First-principles data

Task: estimate the DFT-r2SCAN result for rhombohedral SnNbSe2 [R-3m, #166].
Answer: mean atomic volume 24 Å^3/atom

Task: estimate the r2SCAN+rVV10 result for CaLa5Se6 [C2/m].
Answer: spectral position of the reflectivity minimum 420 nm and reflectance at the dip minimum 8 %

Task: estimate the r2SCAN+rVV10 result for monoclinic Rb2Zn2SnTe4 [C2/m, #12].
Answer: magnitude of the Zn quadrupole coupling constant 8.82 MHz, highest nuclear quadrupole resonance frequency of zinc 2.56 MHz, EFG tensor eigenvalue V_zz for Sn 10.4 ×10²¹ V/m² and Sn quadrupolar asymmetry parameter η_Q 0.04

Q: What does r2SCAN+U+rVV10 give for triclinic Fe3(SO4)4·14H2O [P-1, #2]?
A: The energy separation to the next valence band of the same spin is 2.49 eV and the magnitude of the VBM offset between spin channels is 1.71 eV.